Simulation summary

Q: What does r2SCAN+rVV10 give for silver (111) surface, bare before adsorption, with 10.4 × 10¹⁴ N atoms/cm² adsorbed (simulation cell with a 0.86 nm² cross-section parallel to the surface) (remark: a rebuilt layer, which a real surface needn't reach; from a provisional projection)?
A: The bond-averaged N–Ag ICOHP for added N with 6-fold Ag coordination and at least one bonded Ag more than 0.6 Å above it is -2.11 eV and the N–Ag bond order ⟨ICOBI⟩ for added N with 6-fold Ag coordination and at least one bonded Ag more than 0.6 Å above it is 0.29.